Simulation summary

Compound  Space group  System  Method  Result
KNa₂PS₄  I-42m  -  DFT (PBE)  volume 26 A^3/atom
Ag₂PbGeSe₄  I-4  uniaxial strain ε = +1% along [110]  DFT (PBE)  ΔE vs. the undeformed cell 0.218 meV atom⁻¹; applied uniaxial stress (σ > 0 for tension) 0.238 GPa